{"formula": "PtS2", "case": "sheet, two layers, parallel, S over a deeper S", "xc": "DFT-PBE", "ionization potential [eV]": 5.52}
{"formula": "CoCuAs4", "sg": "P-1", "xc": "DFT-PBEsol", "remark": "doubtful: it includes the strain energy of another functional's geometry", "energy of formation [eV per atom]": -0.08}
{"formula": "CoCl2", "case": "two-dimensional (2D) nanosheet, bilayer, 0° twist, Cl atop Cl", "xc": "DFT-PBEsol", "electron affinity [eV]": 5.70}
{"formula": "TaSnC2", "sg": "P6_3mc", "xc": "PET-MAD-S 1.6 (machine-learned potential)", "energy of formation [eV per atom]": 0.36}